* As3PSc8Se4 (R-3m, rhombohedral), B_{Se} (site 1 of 2), 1 in 8: DFT (LDA) (remark: doubtful: it includes the strain energy of another functional's geometry) energy of substitution 3.51 eV
* PbO2 (Pnma), Hf substituting for Pb, 1 in 8: DFT (LDA) (remark: doubtful: it includes the strain energy of another functional's geometry) energy of substitution -7.78 eV
* MAX-phase CGaV2, Ru_{V}, 1 in 16: r2SCAN+rVV10 energy of substitution 1.41 eV
* In7GaAs8 (I-4m2), Al substituting for In (site 3 of 3), 1 in 14: SevenNet-l3i5 (machine-learned potential) energy of substitution -0.63 eV